Computed values

a shorted capacitor of polar (Pca21) Hf0.5Zr0.5O2 (111) between Ru(0001) electrodes, 6 cation planes thick, ordered alloy, hcp Ru strained to fit the film, abrupt single-domain model, polarization counted from cubic fluorite, with 1 O added for each outermost cation at its top interface, polarized toward the top interface, planes counted from the interface that the polarization points away from; r2SCAN+rVV10 (remark: not checked against measurements); Bader charge averaged over the cations in cation plane 1: 2.58 e; Bader charge averaged over the cations in cation plane 2: 2.67 e; Bader charge averaged over the cations in cation plane 3: 2.67 e; Bader charge averaged over the cations in cation plane 4: 2.67 e; Bader charge averaged over the cations in cation plane 5: 2.67 e; Bader charge averaged over the cations in cation plane 6: 2.66 e
metal-ferroelectric-metal stack of (001)-oriented P4mm KNbO₃ and Rh(001) electrodes at zero bias, 17 cation planes thick, ending in KO, fcc Rh strained to fit the film, abrupt single-domain model, planes counted from the interface that the polarization points away from; r2SCAN+rVV10 (remark: not checked against measurements); Bader charge averaged over the cations in cation plane 1: 0.78 e; Bader charge averaged over the cations in cation plane 2: 2.83 e; Bader charge averaged over the cations in cation plane 3: 0.83 e; Bader charge averaged over the cations in cation plane 4: 2.86 e; Bader charge averaged over the cations in cation plane 5: 0.83 e; Bader charge averaged over the cations in cation plane 6: 2.86 e
a shorted capacitor of polar (Pca21) Hf0.5Zr0.5O2 (001) between CoAl(110) electrodes, 8 cation planes thick, ordered alloy, CsCl-type CoAl strained to fit the film, abrupt single-domain model, polarization counted from cubic fluorite, polarized from bottom to top, with one O moved from the film's outermost layer into the electrode at the bottom interface, one per 79 Å², neutral cell, planes counted from the interface that the polarization points away from; r2SCAN+rVV10 (remark: not checked against measurements; the electrode is strained by up to 6.9%); Bader charge averaged over the cations in cation plane 1: 2.49 e; Bader charge averaged over the cations in cation plane 2: 2.67 e; Bader charge averaged over the cations in cation plane 3: 2.67 e; Bader charge averaged over the cations in cation plane 4: 2.67 e; Bader charge averaged over the cations in cation plane 5: 2.67 e; Bader charge averaged over the cations in cation plane 6: 2.67 e
orthorhombic (Pca2_1) HfO₂(001) ferroelectric capacitor with Ti-terminated TiN(111) electrodes at zero bias, film: 4 cation layers, electrodes: rock-salt TiN strained to film, model: abrupt and single-domain, P reference: cubic fluorite, layer numbering: from the interface P points away from; r2SCAN+rVV10 (remark: not checked against measurements); Bader charge averaged over the cations in cation plane 1: 2.19 e; Bader charge averaged over the cations in cation plane 2: 2.65 e; Bader charge averaged over the cations in cation plane 3: 2.64 e; Bader charge averaged over the cations in cation plane 4: 1.88 e
shorted parallel-plate capacitor made of (0001)-oriented WZ Zn₀.₆₇Mg₀.₃₃O and (111)-oriented, tantalum-terminated TaN electrodes, 8 cation planes thick, ordered alloy with zigzag chains of the rarer cation, rock-salt TaN strained to fit the film, single domain, planes counted from the interface that the polarization points away from; r2SCAN+rVV10 (remark: not checked against measurements; an interface reacted); Bader charge averaged over the cations in cation plane 1: 0.98 e; Bader charge averaged over the cations in cation plane 2: 1.40 e; Bader charge averaged over the cations in cation plane 3: 1.41 e; Bader charge averaged over the cations in cation plane 4: 1.41 e; Bader charge averaged over the cations in cation plane 5: 1.41 e; Bader charge averaged over the cations in cation plane 6: 1.40 e
metal-ferroelectric-metal stack of (001)-oriented P4mm PbTiO₃ and Pt(001) electrodes at zero bias, 9 cation planes thick, ending in PbO, fcc Pt strained to fit the film, abrupt single-domain model, planes counted from the interface that the polarization points away from; r2SCAN+rVV10 (remark: not checked against measurements); Bader charge averaged over the cations in cation plane 1: 1.42 e; Bader charge averaged over the cations in cation plane 2: 2.29 e; Bader charge averaged over the cations in cation plane 3: 1.43 e; Bader charge averaged over the cations in cation plane 4: 2.29 e; Bader charge averaged over the cations in cation plane 5: 1.43 e; Bader charge averaged over the cations in cation plane 6: 2.29 e
shorted metal-ferroelectric-metal structure of Pca2_1 Hf₀.₅Zr₀.₅O₂(001) with Mo(110) as top and bottom electrodes, 8 cation planes thick, ordered alloy, bcc Mo strained to fit the film, abrupt single-domain model, polarization counted from cubic fluorite, polarized from bottom to top, with one O vacancy between cation planes 2 and 3 from the bottom, on a site that is threefold in the bulk, one per 79 Å², neutral cell, planes counted from the interface that the polarization points away from; r2SCAN+rVV10 (remark: not checked against measurements); Bader charge averaged over the cations in cation plane 1: 2.37 e; Bader charge averaged over the cations in cation plane 2: 2.66 e; Bader charge averaged over the cations in cation plane 3: 2.66 e; Bader charge averaged over the cations in cation plane 4: 2.67 e; Bader charge averaged over the cations in cation plane 5: 2.67 e; Bader charge averaged over the cations in cation plane 6: 2.67 e
shorted metal-ferroelectric-metal structure of Pca2_1 Hf₀.₅Zr₀.₅O₂(111) with Co(0001) as top and bottom electrodes, 6 cation planes thick, ordered alloy, hcp Co strained to fit the film, abrupt single-domain model, polarization counted from cubic fluorite, planes counted from the interface that the polarization points away from; r2SCAN+rVV10 (remark: not checked against measurements); Bader charge averaged over the cations in cation plane 1: 2.57 e; Bader charge averaged over the cations in cation plane 2: 2.67 e; Bader charge averaged over the cations in cation plane 3: 2.67 e; Bader charge averaged over the cations in cation plane 4: 2.67 e; Bader charge averaged over the cations in cation plane 5: 2.67 e; Bader charge averaged over the cations in cation plane 6: 2.52 e
metal-ferroelectric-metal stack of (001)-oriented P4mm PbTiO₃ and Ag(001) electrodes at zero bias, 17 cation planes thick, ending in PbO, fcc Ag strained to fit the film, abrupt single-domain model, planes counted from the interface that the polarization points away from; r2SCAN+rVV10 (remark: not checked against measurements; the electrode is strained by up to 5.0%); Bader charge averaged over the cations in cation plane 1: 1.37 e; Bader charge averaged over the cations in cation plane 2: 2.32 e; Bader charge averaged over the cations in cation plane 3: 1.44 e; Bader charge averaged over the cations in cation plane 4: 2.31 e; Bader charge averaged over the cations in cation plane 5: 1.44 e; Bader charge averaged over the cations in cation plane 6: 2.31 e
shorted metal-ferroelectric-metal structure of Pca2_1 Hf₀.₅Zr₀.₅O₂(001) with Ag(111) as top and bottom electrodes, 8-cation-layer ordered-alloy film, fcc Ag coherently strained to it, single domain, atomically abrupt interfaces, cubic fluorite as the polarization reference, P pointing from layer 1 to the last layer; r2SCAN+rVV10 (remark: not checked against measurements); Bader charge averaged over the cations in cation plane 1: 2.58 e; Bader charge averaged over the cations in cation plane 2: 2.66 e; Bader charge averaged over the cations in cation plane 3: 2.67 e; Bader charge averaged over the cations in cation plane 4: 2.67 e; Bader charge averaged over the cations in cation plane 5: 2.67 e; Bader charge averaged over the cations in cation plane 6: 2.67 e
a shorted capacitor of polar (Pca21) Hf0.5Zr0.5O2 (001) between W(110) electrodes, 8 cation planes thick, ordered alloy, bcc W strained to fit the film, abrupt single-domain model, polarization counted from cubic fluorite, with 1/2 O removed and 1/2 N added for each outermost cation at its top interface, polarized away from the top interface, planes counted from the interface that the polarization points away from; r2SCAN+rVV10 (remark: not checked against measurements); Bader charge averaged over the cations in cation plane 1: 2.44 e; Bader charge averaged over the cations in cation plane 2: 2.67 e; Bader charge averaged over the cations in cation plane 3: 2.67 e; Bader charge averaged over the cations in cation plane 4: 2.67 e; Bader charge averaged over the cations in cation plane 5: 2.67 e; Bader charge averaged over the cations in cation plane 6: 2.67 e